Computed values

With r²SCAN, we obtain for Cl on O's site next to Cl on O's site in Cu2O [Pn-3m] (charge -2) (remark: such values missed their lab check, which had only other elements) an initial-state Cu 2p binding-energy shift from the perfect crystal (one atom 3.4 Å from the defect's centre) of -1.02 eV, an initial-state Cu 2p binding-energy shift from the perfect crystal (one atom 3.9 Å from the defect's centre, the lower in value of 2 sorts there) of -1.24 eV, an initial-state Cu 2p binding-energy shift from the perfect crystal (one atom 3.9 Å from the defect's centre, the higher in value of 2 sorts there) of -0.48 eV, an initial-state Cu 2p binding-energy shift from the perfect crystal (one atom 4.1 Å from the defect's centre) of -1.37 eV, an initial-state Cu 2p binding-energy shift from the perfect crystal (one atom 4.7 Å from the defect's centre) of -1.22 eV and an initial-state Cu 2p binding-energy shift from the perfect crystal (one atom 4.8 Å from the defect's centre, the lower in value of 2 sorts there) of -1.29 eV.